r2SCAN+rVV10//rev-vdW-DF2 run on the reaction Al(CH3)2ClF* → Al(CH3)ClF* + CH3* on Al-terminated Al3Ti(110) (remark: this method puts whole depositions too far uphill) finished: ΔE_rxn (species adsorbed separately) = -0.12 eV
ωB97X-D3(BJ) run on gaseous CuCl(CNMe)⁻, doublet, anion of: chloro(methyl isocyanide)copper finished: distance between the copper and chlorine atoms = 2.159 angstrom, central atom–ligand distance d(Cu–C) = 1.847 angstrom, θ(C–Cu–Cl) = 178 °
GGA-PBEsol run on Fe migration along the Σ5 (210)[001] symmetric tilt grain boundary in fcc Cu (remark: the same calculation in r2SCAN missed its lab check) finished: relative stability of substitutional Fe (energy above the lowest-energy Fe state there) = 0.00 eV, energy of the Fe–vacancy pair on the Cu lattice sites above the Fe ground-state configuration there = 0.44 eV, relative energy of the Fe interstitial or interstitialcy, referenced to the most stable Fe state there = 0.29 eV
B2GP-PLYP-D3(BJ)//ωB97X-D3(BJ) run on gas-phase dissociative electron attachment e⁻ + MoO2(Me-amd) → MoO(Me-amd) + O⁻, Me-amd: N,N'-dimethylacetamidinato (remark: not checked against measurements) finished: reaction threshold energy from thermochemistry at 0 K = 5.73 eV
r2SCAN+rVV10 run on low-cristobalite SiO2(101) carrying 4.9 single silanol (≡Si–OH) sites per nm², etch step (*O)3SiBr + HCl(g) → (*O)2SiBrCl + *OH (HCl breaking the Si-O back bond), lateral cell size: 1.63 nm² (remark: charges from the smooth valence density) finished: AIM atomic charge of the reacting O at the TS geometry = -1.52 e, AIM atomic charge of the reacting Si at the TS geometry = 3.03 e, AIM atomic charge of the reacting Cl at the TS geometry = -0.73 e, AIM atomic charge of the reacting H at the TS geometry = 0.67 e
transition-state theory on r2SCAN+rVV10 run on a-WO3 with 4.1 OH/nm² (W native oxide model), reaction O-H* + RuO4 → O-RuO3(OH)*, cell footprint 1.46 nm², gas pressure set to 10 Pa (remark: this method missed its lab check on sticking probabilities; a lower path may exist; one patch of a glass that a learned potential made; the product can fall back, so it assumes a further step that takes 1 s; the product isn't quite the equation's; with estimated vibrations) finished: log10 of the site-normalised net rate (s⁻¹) at 150 °C, parallel reactions not considered = -15.8, log10 of the site-normalised net rate (s⁻¹) at 250 °C, parallel reactions not considered = -15.0, log10 of the site-normalised net rate (s⁻¹) at 350 °C, parallel reactions not considered = -14.5, log10 of the site-normalised net rate (s⁻¹) at 450 °C, parallel reactions not considered = -14.0
HSE06 hybrid DFT run on InAg2Mg (Fm-3m) (remark: not checked against measurements; the lattice has imaginary phonons at 295 K in one or more functionals) finished: ρλ at constant λ = 12.2 ×10⁻¹⁶ Ω m²
PBE0-D3(BJ)/SMD//B3LYP-D4 run on F⁻-induced Nb–O bond scission in the Nb2O5 model cluster NbO(OH)2-ONbO(OH)2 in water, 3 additional explicit waters, etchant concentration 1 mol L⁻¹, via initial coordination of the entering ligand to the metal, not the lowest route located (remark: this method missed its lab check; the metal has fewer neighbors than in many solids, so may react far more easily than its film; the metal may hold too few waters; ωB97M-V's barriers on metals are below measured ones; forms with a further bridge, which can be much lower, were left out) finished: maximum Gibbs energy rise from the reactants or any minimum to a later transition state at 25 °C = 47.0 kJ mol⁻¹
RPBE on rescaled r2SCAN geometries run on AlPt (P213), unsupported 0.34-nm-thick nanosheet with (110) faces, made, 6-atomic-layer slab, Al-terminated on both sides, unrelaxed spacing of 0.65 Å to the subsurface Al/Pt layer, T = 300 K, transport along [1-10] (remark: not checked against measurements) finished: ballistic conductance per unit width for a Fermi level shift of -0.2 eV = 2.17 G₀/nm, ballistic conductance per unit width for a Fermi level shift of -0.1 eV = 2.18 G₀/nm, ballistic conductance per unit width for a Fermi level shift of +0.1 eV = 2.81 G₀/nm, ballistic conductance per unit width for a Fermi level shift of +0.2 eV = 2.85 G₀/nm
HSE06 hybrid DFT run on wurtzite gallium nitride, antisite Ga on the N sublattice (GaN), charge +3, spin 1/2, about Cs symmetry, nucleus: Ga with 4 N at 1.92 to 1.96 Å, 4.63 Å from the atom with the most spin, mean of 2 alike (remark: this charge is never the stable one; the isotropic part lacks core polarization) finished: isotropic hyperfine parameter a(⁶⁹Ga) = 22.0 MHz, b(⁶⁹Ga) (axial hf term, A∥ = a + 2b) = 3.99 MHz
optB88-vdW//rev-vdW-DF2 run on the reaction NH* → H* + N* on Si-terminated ZrSi2(021) (axes c < a < b) (remark: not checked against measurements) finished: ΔE_rxn (species adsorbed separately) = 0.06 eV
r2SCAN+rVV10 run on bare (0001) face of ruthenium, reaction Ru(tmm)(CO)3 → Ru(tmm)(CO)2* + CO* (Ru(tmm)(CO)3 = tricarbonyl(trimethylenemethane)ruthenium) at a full inhibitor layer of N,N-dimethylaniline (bound by PhNMe2 → C8H10N* + ½ H2; 1.9 per nm²), less one molecule per cell,, 1.57 nm² periodic slab model (remark: not checked against measurements) finished: ΔETS (vs. separated reactants) = -4.26 eV, TS energy on the inhibited surface relative to that on the uninhibited surface, each at its best site = -0.32 eV, reaction energy before product desorption, relative to the separated reactants = -4.43 eV
RPBE ΔSCF on r2SCAN+rVV10 geometries run on clean (110) surface of RuAl, N atom (bonded to 2 H and N, and to Ru of the surface; one of 2 alike) of intact adsorbed N2H4, coverage 1.00 × 10¹⁴ cm⁻² (remark: its lab check passed, but had no case like this) finished: N 1s core-level binding energy relative to EF (calibrated against one experimental peak) = 401.13 eV
GGA-PBEsol run on h-BN-like AlN with 16.7% B substitution on the cation sublattice, layers constrained to be planar, fully relaxed, single Al40B8N48 SQS (remark: not checked against measurements) finished: a-axis lattice constant = 3.134 angstrom, c-axis lattice parameter = 4.482 angstrom
harmonic transition-state theory on optB88-vdW//rev-vdW-DF2 run on Al(Me-amd)(C2H5)2* → Al(C2H5)2* + Me-amd* on Al/Co-terminated CoAl(110), Me-amd: N,N'-dimethylacetamidinate (remark: the same calculation in rev-vdW-DF2 missed its lab check on barriers) finished: log10(k1/s⁻¹), forward step, T = 200 °C = 12.1, log10(k1/s⁻¹), forward step, T = 300 °C = 12.3, log10(k1/s⁻¹), forward step, T = 400 °C = 12.5, log10 of the backward rate constant in site⁻¹ s⁻¹ at 300 °C and unit coverages = 11.4, log10 of the reaction probability per incident gas molecule at 300 °C = 0.0
rev-vdW-DF2 run on HCOO adlayer on the Mo(110) surface, periodic surface cell of 1.12 square nanometres (remark: at best metastable in rev-vdW-DF2; a forced packing, past saturation) finished: adlayer formation energy per adsorbate at 12.5 nm⁻², from H2O(g), CH4(g) and H2(g) = 1.43 eV